{"formula": "Ag2Cu7", "sg": "No. 71", "xc": "r²SCAN+D4", "density of states within about 0.2 eV of the Fermi level [states/eV per atom]": 0.270}
{"formula": "HfVS2Te2", "sg": "P2/m", "case": "sheet, 2 layers", "xc": "LDA", "density of states within about 0.2 eV of the Fermi level [states/eV per atom]": 0.679, "spin polarisation near the Fermi level [%]": 57.55, "largest spin moment on one atom [μB]": 1.056}
{"formula": "(0001) Pt8Ag surface", "sg": "No. 162", "case": "d_slab = 13.6 Å", "xc": "PBEsol", "remark": "doubtful", "density of states within about 0.2 eV of the Fermi level [states/eV per atom]": 1.599}
{"formula": "tetragonal Cs2AgF4", "xc": "HSE06", "density of states within about 0.2 eV of the Fermi level [states/eV per atom]": 0.378}